Calculated properties

1. Si (silicon), vanadium on a lattice site, charge 0, spin 1/2, about D2d symmetry, nucleus: Si with 4 Si at 2.35 to 2.36 Å, 3.88 Å from the atom with the most spin, mean of 8 alike: DD-PBE0 on HSE06 geometries (remark: the ground state is unsure; sensitive to the k-mesh) spin density integrated over the atom's Voronoi cell 0.001 electrons